Sn2CdAu in No. 164, neutral interstitial H, 36-atom supercell, elemental reference states / PET-MAD-S 1.6 (machine-learned potential) / energy of formation 0.87 eV
Sn3SiC4 in No. 215, neutral C vacancy, 32-atom supercell, elemental reference states / PET-OMAD-S (machine-learned potential) / energy of formation 0.36 eV
MoW3S8 in No. 25, neutral S-on-W antisite (site 2 of 3), 24-atom supercell, elemental reference states / PET-OMat-S (machine-learned potential) (remark: doubtful: it includes the strain energy of another functional's geometry) / energy of formation 5.92 eV
MgZnSiO4 in Imma, neutral Zn vacancy, 28-atom cell, from the pure elements / r2SCAN meta-GGA / energy of formation 5.36 eV
Cd3S2Se in No. 156, neutral Se vacancy, 24-atom supercell, elemental reference states / MACE-MPA-0+D3(BJ) (machine-learned potential) / energy of formation 2.66 eV
PdTiGe in No. 157, neutral interstitial C, 27-atom supercell, elemental reference states / DFT (PBE) (remark: doubtful: it includes the strain energy of another functional's geometry) / energy of formation 1.78 eV
NbTaAsP in No. 44, neutral Ta vacancy, 36-atom supercell, elemental reference states / r2SCAN meta-GGA / energy of formation 4.02 eV
SC16 GaAs, neutral interstitial Li, As-rich environment, 32 atoms per supercell / rSCAN (remark: doubtful: it includes the strain energy of another functional's geometry) / energy of formation 0.80 eV
delta-Al3Pd2 in No. 164, neutral Pd vacancy, Al-rich environment, 30 atoms per supercell / DFT (PBE) / energy of formation 0.70 eV
Ba2PbTiO6 in P4mm, neutral O vacancy (6-fold site), 40-atom cell, from the pure elements / DFT (PBEsol) (remark: doubtful: it includes the strain energy of another functional's geometry) / energy of formation 2.05 eV
GeSi15 in No. 38, neutral Si vacancy (site 3 of 8), Ge-rich environment, 32 atoms per supercell / r2SCAN meta-GGA / energy of formation 3.52 eV
Al4In2NAs5 in No. 156, neutral In-on-Al antisite (site 2 of 4), 36-atom supercell, elemental reference states / PET-OMat-S (machine-learned potential) / energy of formation 0.66 eV
BaCsSb4 in No. 6, neutral Ba vacancy, 36-atom supercell, elemental reference states / DFT-LDA (remark: doubtful: it includes the strain energy of another functional's geometry) / energy of formation 3.98 eV
Au2Pb in Fd-3m, neutral Pb vacancy, 24-atom cell, Pb-rich / PET-OMat-S+D3(BJ) (machine-learned potential) / energy of formation 1.10 eV
Pd2LaGe2 in No. 139, neutral La-on-Pd antisite, 25-atom supercell, elemental reference states / SevenNet-l3i5 (machine-learned potential) / energy of formation 1.60 eV
AgNaSe in No. 129, neutral Ag vacancy, 24-atom supercell, elemental reference states / DFT-LDA (remark: doubtful: it includes the strain energy of another functional's geometry) / energy of formation 0.68 eV